Calculated properties

compound; space group; functional; K0 [GPa]
Ca4GeSe5; I4; r2SCAN+rVV10; 51
V2SiS4; Fd-3m; r2SCAN+rVV10; 101
Sc2B2Se; R-3m; DFT-r2SCAN; 139
InHf6N4; R-3m; DFT-PBEsol; 198
Ag2HgZn2; I4mm; r2SCAN+rVV10; 100
ScZrH6; Pm-3; DFT-r2SCAN; 129
Fe5Co5Al6Si4; I-4; DFT-PBEsol; 225
Cu2Ta3NbO11; Cc; DFT-r2SCAN; 182